Calculated properties

Ni5Ge3 [C2/c], r2SCAN structure, axes c < b < a by LAK + Boltzmann transport with a constant mean free path (remark: the same calculation in r2SCAN missed its lab check) → n_H(295 K) from the magnitude of the mean Hall coefficient 10.1 ×10²² cm⁻³, 295 K Hall mobility per nm of MFP 0.438 cm² V⁻¹ s⁻¹
Li2AuGe [F-43m, no. 216], r2SCAN-optimized geometry by PBEsol + Boltzmann transport with a constant mean free path (remark: the same calculation in r2SCAN missed its lab check) → n_H(295 K) from the magnitude of the mean Hall coefficient 3.20 ×10²² cm⁻³, 295 K Hall mobility per nm of MFP 1.78 cm² V⁻¹ s⁻¹
cesium [P63/mmc, no. 194], r2SCAN-optimized geometry by r2SCAN + Boltzmann transport with a constant mean free path (remark: this method missed its lab check) → n_H(295 K) from the magnitude of the mean Hall coefficient 0.864 ×10²² cm⁻³, 295 K Hall mobility per nm of MFP 2.27 cm² V⁻¹ s⁻¹
NbPt3 [Pmmn], r2SCAN structure, axes a < c < b by r2SCAN + Boltzmann transport with a constant mean free path (remark: this method missed its lab check; so anisotropic that a polycrystal's value can lie far from the mean) → n_H(295 K) from the magnitude of the mean Hall coefficient 2.06 ×10²² cm⁻³, 295 K Hall mobility per nm of MFP 2.03 cm² V⁻¹ s⁻¹
La2NiGa10 [I4/mmm, no. 139], r2SCAN-optimized geometry by r2SCAN + Boltzmann transport with a constant mean free path (remark: this method missed its lab check; the bands' parts of the mean Hall coefficient nearly cancel, so unequal scattering could change even its sign; so anisotropic that a polycrystal's value can lie far from the mean) → n_H(295 K) from the magnitude of the mean Hall coefficient 0.597 ×10²² cm⁻³, 295 K Hall mobility per nm of MFP 3.62 cm² V⁻¹ s⁻¹
LaMgRh [Pnma], r2SCAN structure, axes b < a < c by r2SCAN with spin–orbit coupling + Boltzmann transport with a constant mean free path (remark: the same calculation in r2SCAN missed its lab check; so anisotropic that a polycrystal's value can lie far from the mean) → n_H(295 K) from the magnitude of the mean Hall coefficient 1.84 ×10²² cm⁻³, 295 K Hall mobility per nm of MFP 1.20 cm² V⁻¹ s⁻¹
Ni2Ta9S6 [P-62m], r2SCAN structure by PBEsol + Boltzmann transport with a constant mean free path (remark: the same calculation in r2SCAN missed its lab check; so anisotropic that a polycrystal's value can lie far from the mean) → n_H(295 K) from the magnitude of the mean Hall coefficient 1.13 ×10²² cm⁻³, 295 K Hall mobility per nm of MFP 1.09 cm² V⁻¹ s⁻¹
Mo2Ni6P3 [Pmmn, no. 59], structure optimized with r2SCAN, axes chosen so that b > c > a by HSE06 + Boltzmann transport with a constant mean free path (remark: the same calculation in r2SCAN missed its lab check) → n_H(295 K) from the magnitude of the mean Hall coefficient 1.09 ×10²² cm⁻³, 295 K Hall mobility per nm of MFP 2.67 cm² V⁻¹ s⁻¹
Rh2Si [Pnma, no. 62], r²SCAN geometry, b < a < c setting by r2SCAN + Boltzmann transport with a constant mean free path (remark: this method missed its lab check; the bands' parts of the mean Hall coefficient nearly cancel, so unequal scattering could change even its sign) → n_H(295 K) from the magnitude of the mean Hall coefficient 3.61 ×10²² cm⁻³, 295 K Hall mobility per nm of MFP 1.24 cm² V⁻¹ s⁻¹
Lu6Ni2Sn [Immm, no. 71], structure optimized with r2SCAN, axes chosen so that c > b > a by r2SCAN with spin–orbit coupling + Boltzmann transport with a constant mean free path (remark: the same calculation in r2SCAN missed its lab check) → n_H(295 K) from the magnitude of the mean Hall coefficient 3.20 ×10²² cm⁻³, 295 K Hall mobility per nm of MFP 0.417 cm² V⁻¹ s⁻¹
famatinite-type Cu3SbSe4, r2SCAN-optimized geometry by HSE06 + Boltzmann transport with a constant mean free path (remark: the same calculation in r2SCAN missed its lab check; its Fermi surface is small, so slight doping could change this greatly) → n_H(295 K) from the magnitude of the mean Hall coefficient 0.124 ×10²² cm⁻³, 295 K Hall mobility per nm of MFP 1.10 cm² V⁻¹ s⁻¹
CsCl-type MgRh [Pm-3m, no. 221], r2SCAN-optimized geometry by HSE06 + Boltzmann transport with a constant mean free path (remark: the same calculation in r2SCAN missed its lab check) → n_H(295 K) from the magnitude of the mean Hall coefficient 6.50 ×10²² cm⁻³, 295 K Hall mobility per nm of MFP 1.22 cm² V⁻¹ s⁻¹